hydroxylated α-cristobalite SiO2(101) with 4.9 single silanols per nm², reaction O-GeMe3* + O3 → O-GeMe2(OOOMe)* (oxidant's insertion; following O-H* + GeMe4 → O-GeMe3* + CH4; the grafted Ge is bonded to one O of the surface), A = 1.63 nm² per surface cell by transition-state theory on RPBE//r2SCAN+rVV10 (remark: not checked against measurements; its electronic state is in doubt; one determinant describes ozone poorly) → decadic logarithm of the rate per available site in 1/s, from the gas phase over the barrier, at 1 Torr and 100 °C -16.6, decadic logarithm of the rate per available site in 1/s, from the gas phase over the barrier, at 1 Torr and 200 °C -12.7, decadic logarithm of the rate per available site in 1/s, from the gas phase over the barrier, at 1 Torr and 300 °C -10.2, decadic logarithm of the rate per available site in 1/s, from the gas phase over the barrier, at 1 Torr and 400 °C -8.4